## rhombohedral ordered Al$_{0.5}$Ga$_{0.5}$N (R3m, no. 160), +0.8% biaxial strain parallel to (0001)
r²SCAN results
low-frequency dielectric constant: 9.0

## cubic trisodium orthovanadate (P-43m, no. 215)
GGA-PBEsol results
low-frequency dielectric constant: 5.2

## trigonal RaInO$_{6}$I (P312, no. 149)
r2SCAN+D3(BJ)-ATM results
low-frequency dielectric constant: 9.3

## tetragonal B$_{2}$GaAl$_{2}$N$_{5}$ (I-4m2, no. 119)
r²SCAN results
low-frequency dielectric constant: 11.2

## monoclinic MgCdZnS$_{3}$ (Cm, no. 8)
r²SCAN results
low-frequency dielectric constant: 7.9

## LiSr2CuO4 (P4/mmm), on the lattice of LiSr2AgO4
r2SCAN+D4 results
remark: doubtful
low-frequency dielectric constant: 59.6

## Ba2CN2BrI (Cm), at 3 GPa
r²SCAN results
low-frequency dielectric constant: 7.7

## HgZrF6 (R-3)
r²SCAN results
remark: doubtful: it relaxed to a cell whose proportions differ from the given one's by over 8%
low-frequency dielectric constant: 9.1

## tetragonal Cs$_{2}$GeF$_{2}$Cl$_{4}$ (I4/mmm, no. 139), at 1 GPa
r2SCAN+D3(BJ) results
low-frequency dielectric constant: 5.2

## monoclinic Li$_{3}$PTeSe$_{3}$ (Cm, no. 8), +1.5% biaxial strain parallel to (100)
r²SCAN results
low-frequency dielectric constant: 8.7

## monoclinic Na$_{2}$HOCl (P2$_{1}$/m, no. 11)
r2SCAN+D4 results
low-frequency dielectric constant: 6.0

## YTl2BiSe3S (Pm)
r²SCAN results
low-frequency dielectric constant: 47.3